According to r2SCAN ΔSCF on r2SCAN+rVV10 geometries, a surface Mo atom (bonded to H and 10 Mo, and to Si of the adsorbate; level with the adsorbate-free surface's top heavy atom; one of 2 alike) beside intact adsorbed SiH3(NEt2) on bare (110)-oriented molybdenum surface (0.89 nm⁻² coverage) (remark: its lab check passed, but had no case like this; at best metastable, as a reacted form is lower) has a Mo 3d5/2 core-level binding energy relative to E<sub>F</sub> (calibrated against one experimental peak) of 227.64 eV, a binding energy offset of the molybdenum 3d5/2 photoemission peak from the substrate's own peak of -0.26 eV, a ΔBE_initial(Mo 3d5/2) vs. substrate peak of -0.21 eV and a final-state relaxation term in BE(Mo 3d5/2) − BE(substrate Mo 3d5/2) of -0.05 eV.